At the HSE06 hybrid DFT level, Bi3Sc5 (P63/mcm, No. 193) shows a theoretical band gap of 0.00 eV. According to HSE06 hybrid DFT, ordered Sb2Te0.5Se2.5 (C2/m, No. 12) has a theoretical band gap of 0.37 eV. At the r2SCAN meta-GGA level, KB4CN3 (P-6m2, No. 187) shows a theoretical band gap of 1.44 eV. According to HSE06 hybrid DFT, Li2Sr3B26 (Cmmm) has a theoretical band gap of 0.90 eV.